First-principles data

Within HSE06 (partly with r2SCAN force constants) + T-matrix and Boltzmann transport, a lithium-for-gallium substitution in zinc indium gallium oxide (ZnInGaO4) [No. 160] (ordered host, 1×10²⁰ defects per cm³ in charge state -2, at 300 K, within the RTA, excluding free-carrier scattering) (remark: the same calculation in r2SCAN missed its lab check on dopants that give free carriers; the defect's scattering is probably a little low; the real, disordered material conducts heat much less well) is found to have a phonon mean free path Λ corresponding to a normalized cumulative thermal conductivity of 50% of 170 nm.